Compound & Space group & Functional & Volume [Å³/atom] \\
\hline
LaAgSb2 & P4/nmm & r2SCAN+rVV10 & 26.4 \\
RaGa2O4 & I-4 & r²SCAN & 17.4 \\
Na$_{2}$BaP$_{2}$ & #139 & r2SCAN+rVV10 & 24.4 \\
Au$_{3}$Hg$_{2}$Bi & #160 & r²SCAN & 21.6 \\
TiNb8C8 & P-31m & r²SCAN & 11.7 \\
AuICl$_{4}$ & #12 & rev-vdW-DF2 & 30.4 \\
Ba$_{2}$Al$_{2}$GeSi & #25 & rev-vdW-DF2 & 27.7 \\
MnCrO$_{3}$ & #2 & r2SCAN+U & 10.0 \\
Li$_{2}$Mg$_{4}$Hf$_{9}$N$_{14}$ & #164 & r²SCAN & 11.1 \\
LiIr$_{2}$B & #225 & GGA-PBE & 10.7 \\
Ba$_{3}$TaAs$_{3}$O & #62 & r2SCAN+rVV10 & 31.6 \\
Ba$_{2}$CaCl$_{6}$ & #189 & r²SCAN & 26.8 \\